rhombohedral cerium iridium hydride (CeIrH₆) (R3̄m) by r2SCAN -> formation energy from the elements -0.57 eV/atom
SrCaLa2Ir (P4/mmm) by r2SCAN -> formation energy from the elements -0.37 eV/atom
tetragonal Mg₅AgIn₄ intermetallic (P4/mmm) by r2SCAN -> formation energy from the elements -0.14 eV/atom
orthorhombic sodium cadmium zinc fluoride (NaCdZn₂F₇) (Imma) by r2SCAN -> formation energy from the elements -2.63 eV/atom
SrAuZn (Pnma) by r2SCAN -> formation energy from the elements -0.61 eV/atom
tetragonal Ti₄NbIn₃ intermetallic (I4/mmm) by r2SCAN -> formation energy from the elements -0.23 eV/atom
Zr4TiTe8 (R-3m) by r2SCAN+rVV10 -> formation energy from the elements -1.00 eV/atom
monoclinic ordered ScHf₀.₅Ti₀.₅P₂ (P2/m) by r2SCAN -> formation energy from the elements -1.51 eV/atom
trigonal radium niobium vanadium oxide (Ra₃Nb₂VO₉) (P3̄m1) by r2SCAN+U -> formation energy from the elements -3.11 eV/atom
orthorhombic Pt₄Cu₅Ag intermetallic (Pmmm) by r2SCAN -> formation energy from the elements -0.12 eV/atom
rhombohedral PbMn₃(CO₃)₄ (R32) by r2SCAN+U -> formation energy from the elements -1.77 eV/atom
monoclinic cesium manganese indium chloride (CsMnInCl₄) (P2₁/m) by r2SCAN+U+rVV10 -> formation energy from the elements -1.62 eV/atom
tetragonal magnesium rhodium tin phosphide (Mg₂Rh₅SnP₂) (P4/mbm) by r2SCAN -> formation energy from the elements -0.72 eV/atom
rhombohedral NbPo₂ (R3m) by r2SCAN+rVV10 -> formation energy from the elements -0.23 eV/atom
orthorhombic CrPd₄Au₃ intermetallic (Pmma) by r2SCAN -> formation energy from the elements -0.12 eV/atom
monoclinic barium zirconium sulfide (Ba₂ZrS₄) (P2₁/m) by r2SCAN+rVV10 -> formation energy from the elements -2.15 eV/atom